{"compound": "BiCu16Hg8Si7Te31I", "space_group": "Cm, No. 8", "method": "HSEsol", "volumetric mass density [g/cc]": 6.66, "ΔE vs. competing phases [meV atom⁻¹]": 17}
{"compound": "GaTa4Se9", "space_group": "P3m1, No. 156", "method": "r²SCAN+rVV10", "volumetric mass density [g/cc]": 6.04, "ΔE vs. competing phases [meV atom⁻¹]": 193, "energy of cohesion [eV/atom]": 5.04, "DOS(E_F) [per eV per atom]": 0.45}
{"compound": "B2SO6", "space_group": "R32, No. 155", "method": "r²SCAN+rVV10", "volumetric mass density [g/cc]": 2.46, "energy of cohesion [eV/atom]": 5.56}
{"compound": "IrSbPS4Br3", "space_group": "P-1, No. 2", "method": "r²SCAN+rVV10", "volumetric mass density [g/cc]": 4.30, "ΔE vs. competing phases [meV atom⁻¹]": 63, "energy of cohesion [eV/atom]": 3.52}
{"compound": "CaSi4O9", "space_group": "C2, No. 5", "method": "r2SCAN", "volumetric mass density [g/cc]": 3.32, "ΔE vs. competing phases [meV atom⁻¹]": 62, "energy of cohesion [eV/atom]": 6.36}
{"compound": "AgAsO2F2", "space_group": "Cmmm", "method": "r2SCAN", "volumetric mass density [g/cc]": 5.52, "ΔE vs. competing phases [meV atom⁻¹]": 26, "energy of cohesion [eV/atom]": 3.65}
{"compound": "Ca3SbN", "space_group": "Pm-3m", "method": "r2SCAN", "volumetric mass density [g/cc]": 3.73, "ΔE vs. competing phases [meV atom⁻¹]": -130, "energy of cohesion [eV/atom]": 4.02}
{"compound": "YRh2Si", "space_group": "P63/mmc, No. 194", "method": "r2SCAN", "volumetric mass density [g/cc]": 8.10, "ΔE vs. competing phases [meV atom⁻¹]": 21, "energy of cohesion [eV/atom]": 5.98, "DOS(E_F) [per eV per atom]": 0.34}
{"compound": "Mg6SbAsN2", "space_group": "P4/mmm, No. 123", "method": "r²SCAN+rVV10", "volumetric mass density [g/cc]": 3.96, "ΔE vs. competing phases [meV atom⁻¹]": 4, "energy of cohesion [eV/atom]": 3.48}
{"compound": "Ca7Bi2SiO6", "space_group": "Cmcm, No. 63", "method": "r2SCAN", "volumetric mass density [g/cc]": 4.33, "ΔE vs. competing phases [meV atom⁻¹]": 32, "energy of cohesion [eV/atom]": 5.14}
{"compound": "ZrPt5Si", "space_group": "P4/mmm, No. 123", "method": "r2SCAN", "volumetric mass density [g/cc]": 16.32, "ΔE vs. competing phases [meV atom⁻¹]": -24, "energy of cohesion [eV/atom]": 6.55, "DOS(E_F) [per eV per atom]": 0.18}
{"compound": "YAg8Al4", "space_group": "I4/mmm, No. 139", "method": "r2SCAN", "volumetric mass density [g/cc]": 7.71, "ΔE vs. competing phases [meV atom⁻¹]": -10, "energy of cohesion [eV/atom]": 3.40, "DOS(E_F) [per eV per atom]": 0.31}